Compound	Case	Functional	Remark	Result
C at an interstitial site of the asymmetric 104° (2 -3 5)/(-1 0 -1) grain boundary in NiSi with the MnP structure	site 18 of 147, sorted from most to least stable with an ML potential, 0.79 solute atoms nm⁻²	r2SCAN	may depend on the cell's size	shortest carbon-silicon distance 1.87 Å; Bader partial charge on the C solute -2.41 e; Voronoi cell volume of the C solute 9.0 Å³
interstitial C at the Σ11 (113)[1-10] symmetric tilt grain boundary in fluorite CoSi2	areal solute density 1.07 atoms/nm²	r2SCAN	-	shortest carbon-silicon distance 1.88 Å; shortest carbon-cobalt distance 2.10 Å; expansion normal to the boundary relative to the clean boundary 0.06 Å